DFT results

[CHGNet 0.3.0 (machine-learned potential)] Ruddlesden-Popper Ba2SnO4 (space group I4/mmm, #139) (remark: without LO-TO splitting): maximum zone-center phonon frequency (no LO-TO splitting) = 512 cm-1
[DFT (r2SCAN)] Sn2SiGe3 (space group P3m1, #156) (remark: without LO-TO splitting): maximum zone-center phonon frequency (no LO-TO splitting) = 357 cm-1
[r²SCAN+D3(BJ)] Hf3TiO8 (space group C2/m, #12), -0.8% biaxial strain in the (001) plane (remark: without LO-TO splitting): maximum zone-center phonon frequency (no LO-TO splitting) = 818 cm-1
[DFT (r2SCAN)] SrAl2Te4 (space group I422, #97), -2.25% biaxial strain in the (001) plane (remark: without LO-TO splitting): maximum zone-center phonon frequency (no LO-TO splitting) = 352 cm-1